Simulation summary

We ran HSE06 on orthorhombic ordered RbNa2As0.5P0.5 in Pmm2, #25 and found that its calculated bandgap is 0.66 eV.
We ran PBEsol+DMFT on a (100)-oriented surface of tetragonal CoPt4Ni4 in I4/mmm, #139 (d_slab = 7.9 Å) and found that its calculated bandgap is 0.00 eV.
When a (111)-oriented surface of cubic Na2PdH6 in Fm-3m, #225 (d_slab = 8.3 Å) is calculated with HSE12s, the calculated bandgap is 4.30 eV.
When a (110)-oriented surface of cubic MgScNiCu in F-43m, #216 (d_slab = 4.4 Å) is calculated with PBEsol, the calculated bandgap is 0.00 eV.
When the (110) surface of MgHf4Zn in P4/mmm (8.9 Å film) is calculated with r2SCAN, the calculated bandgap is 0.00 eV.
When In3WO3F3 in R3 is calculated with r2SCANh, the calculated bandgap is 2.31 eV.
When the (11-20) surface of In2AlN3 in P-3m1 (9.4 Å film) is calculated with r2SCAN+D4, the calculated bandgap is 0.00 eV.
When tetragonal CsRbOsO4 in I-4, #82 is calculated with r2SCAN, the calculated bandgap is 1.68 eV.
When ZrAuIn in P63/mmc is calculated with HSE06, the calculated bandgap is 0.00 eV.
We ran r2SCAN on a (11-20)-oriented surface of hexagonal BaAuO2 in P6_3/mmc, #194 (d_slab = 6.3 Å) (remark: doubtful: a missing or small moment may come from starting with too little spin, or none) and found that its calculated bandgap is 0.00 eV.
We ran optB88-vdW on monoclinic Ag2ZnSi2 in C2/m, #12 and found that its calculated bandgap is 0.00 eV.
When a (100)-oriented surface of orthorhombic CdTe in Pbca, #61 (d_slab = 7.8 Å) is calculated with r2SCAN, the calculated bandgap is 1.35 eV. Experiment gives bulk CdTe (F-43m) a band gap of 1.45 eV (298 K).
We ran HSE06 on a (11-20)-oriented surface of hexagonal CaYRh4Sn2 in P-6m2, #187 (d_slab = 6.7 Å) and found that its calculated bandgap is 0.00 eV.
We ran HSE06 on roterbärite (CuPdBiSe3) (remark: doubtful: the k-points may have missed a band edge, or a crossing of bands) and found that its calculated bandgap is 1.16 eV.
When orthorhombic K2Ag2GeSe4 in Fddd, #70 is calculated with PBEsol, the calculated bandgap is 0.96 eV. In the lab, K2Ag2GeSe4 (orthorhombic) shows a band gap of 2.0 eV.
When rhombohedral IrCo2Pt in R-3m, #166 is calculated with PBEsol+SOC, the calculated bandgap is 0.00 eV.
We ran PBEsol on monoclinic Y3LuSc4In2N10 in C2, #5 and found that its calculated bandgap is 0.76 eV.
We ran r2SCAN on a (010)-oriented surface of monoclinic Sr2Ga2Ge in C2/m, #12 (d_slab = 4.2 Å) and found that its calculated bandgap is 0.00 eV.
When a (001)-oriented surface of orthorhombic Pd6Al5 in Immm, #71 (d_slab = 19.3 Å) is calculated with r2SCAN, the calculated bandgap is 0.00 eV.
When orthorhombic CaAu5Ga2 in Immm, #71 is calculated with r2SCAN, the calculated bandgap is 0.00 eV.
When monoclinic YMo2W2Cu3O12 in C2/m, #12 is calculated with r2SCAN, the calculated bandgap is 0.00 eV.
We ran HSE06 on monoclinic LuScTl2Se4 in P2/m, #10 and found that its calculated bandgap is 1.22 eV.
When monoclinic SrNiSi2 in P2_1/m, #11 is calculated with HSE06, the calculated bandgap is 0.00 eV.
When a (101)-oriented surface of tetragonal TaNb4Ga3 in I4/mcm, #140 (d_slab = 9.1 Å) is calculated with HSE06, the calculated bandgap is 0.00 eV.